Compound	Functional	Result
H-form Mg-AlAsO4 (ATO)	the DFT code (rVV10)	binding of NH3 119 kJ/mol; binding of PH3 53.6 kJ/mol; density 2.60 g/cm³; largest sphere that passes 4.1 Å
H-form Cd-GaPO4 (ATO)	PBE-D3	binding of NH3 123 kJ/mol; binding of H2O 68.8 kJ/mol; density 2.97 g/cm³; largest sphere that passes 3.7 Å